Computed values

PBEsol run on intermetallic Ni3In4Sn (space group P4mm, no. 99), uniaxial [110] strain of +2.25% finished: atomic volume = 18 Å3/atom
r²SCAN run on LiP3O8 (space group C2/m, no. 12) (remark: doubtful) finished: electron band mass = 0.77 m0
PBEsol run on YIrGe2 (yttrium iridium germanide) (space group Cmcm, no. 63) finished: mass per unit volume = 9.311 g/cm3, average nearest-neighbour interatomic distance = 2.571 Å, a-axis lattice constant = 4.115 Å, unit-cell edge length b = 16.86 Å, lattice constant c = 4.385 Å, average distance from the Ir site to its 5 nearest neighbors = 2.446 Å
SCAN run on Sn4N2TeSe (space group P-6m2, no. 187) (remark: doubtful) finished: electronic density of states near the Fermi level (within about 0.2 eV) = 0.380 states/eV per atom
rVV10 run on C8H9ClN2O3 (space group P-1, no. 2) finished: atomic volume = 10 Å3/atom
r2SCAN+rVV10 run on C5FeO5 (space group C2/c, no. 15) (remark: doubtful) finished: orientationally averaged effective hole mass (harmonic average) = 5.964 m0
r²SCAN run on Ga5AlN3As3 (space group P3m1, no. 156), biaxially strained by +1.2% in the (0001) plane finished: strain perpendicular to the (0001) plane = -0.559 %
rev-vdW-DF2+SOC run on Ti4WMn5 (space group P4/mmm) finished: net magnetization = 0.1 Bohr magnetons per atom
MS1 run on Sr2PtI (space group P21/m) (remark: doubtful: it includes the strain energy of another functional's geometry) finished: formation enthalpy = -1.1 eV/atom
r²SCAN run on Cs3OsO4 (cesium osmium oxide) (space group I4/mmm, no. 139) finished: formation enthalpy = -1.5 eV/atom
PBEsol run on intermetallic MoMnFeZn (space group F-43m, no. 216), biaxially strained by -1.5% in the (001) plane finished: mass per unit volume = 9.408 g/cm3, average nearest-neighbour interatomic distance = 2.499 Å, minimum distance from Mn to its nearest neighbors = 2.499 Å, first-shell Mn bond distance (max.) = 2.499 Å, strain perpendicular to the (001) plane = 2.057 %
PBEsol run on Cs2CoH4 (cesium cobalt hydride) (space group I4/mmm, no. 139) finished: largest local magnetic moment (spin contribution) = 0.969 μ_B